The band of the wag of GeH2 bonded to Ge (one mode per cell) at the reacting site after the step Ge2H6(g) → Ge2H5* + H* (at neighbouring atoms of two dimers in one row (bare Si and bare Ge)) on clean Si(001)-(2×1) surface (in-plane cell area of 2.4 nm²) was studied in rev-vdW-DF2 (remark: not checked against measurements; the product may have lower forms), where its surface-normal component of the infrared intensity per cell equals 16 km/mol.

The band of the skeletal bend at C bonded to three C, Pt and Ru (mixed with the rock of CH2 bonded to C and Ru; skeletal bend at CH bonded to two C and Pt; the 4th highest in wavenumber of 4 such; one mode per cell) at the reacting site after the step Pt(MeCp)Me3 → C9H15Pt* + H* (Pt(MeCp)Me3 dissociates at a C-H bond of the ring's methyl) on p(2×2)-O on Ru(0001) at a quarter monolayer in hcp hollows (in-plane cell area of 1.0 nm²) was studied in r²SCAN+rVV10 (remark: not checked against measurements; the product may have lower forms), where its surface-normal component of the infrared intensity per cell equals 2.1 km/mol.

The band of the O-H stretch of weakly hydrogen-bonded OH bonded to Si (the highest in wavenumber of 3 such; 2 modes per cell) at the reacting site after the step Hf-O-H* + ZrCl4 → Hf-O-ZrCl3* + HCl (earlier: HfCl4 binds at O-H and loses Cl as HCl, then H2O replaces the grafted group's Cl with OH, releasing HCl (three times)) on SiO$_2$(101) (α-cristobalite, 4.9 single silanols/nm²) (in-plane cell area of 1.6 nm²) was studied in r²SCAN+rVV10 (remark: not checked against measurements; the product may have lower forms), where its surface-normal component of the infrared intensity per cell equals 27 km/mol.

Within DFT (PBEsol), the band of the bend of OH bonded to two Zn (the lower in wavenumber of 2 such; one mode per cell) at the reacting site before the step O-H* + O-SiH3* → (O)2SiH2* + H2 (earlier: SiH3(NiPr2) binds at O-H and loses NiPr2 as HNiPr2) on amorphous InGaZnO$_4$ with 6.9 OH/nm² (in-plane cell area of 1.2 nm²) (remark: not checked against measurements; one small patch, and a learned potential made the glass; less sure, as it couples to atoms that were held; rough, from few k-points) is found to have an infrared intensity per cell, sum of the two in-plane polarizations of 110 km/mol.

The band of the antisymmetric N-H stretch of hydrogen-bonded NH2 bonded to Hf and Si (one mode per cell) at the reacting site before the step N-H* + N-HfCl3* → (N)2HfCl2* + HCl (earlier: HfCl4 binds at N-H and loses Cl as HCl) on β-Si$_3$N$_4$(0001) surface terminated with 6.0 NH$_2$ and 6.0 NH per nm² (in-plane cell area of 1.5 nm²) was studied in DFT (PBEsol) (remark: not checked against measurements; rough, from few k-points), where its infrared intensity per cell, sum of the two in-plane polarizations equals 350 km/mol.

Within rev-vdW-DF2, the band of the antisymmetric C-H stretch of CH3 bonded to Al (2 modes per cell) at the reacting site after the step O-H* + AlMe3 → O-AlMe2* + CH4 on hydroxylated ($\bar{1}$11)-oriented monoclinic HfO$_2$ surface with 2.3 × 10¹⁴ terminal and 2.3 × 10¹⁴ bridging OH per cm² (in-plane cell area of 1.3 nm²) (remark: not checked against measurements; the product may have lower forms) is found to have a surface-normal component of the infrared intensity per cell of 8.5 km/mol.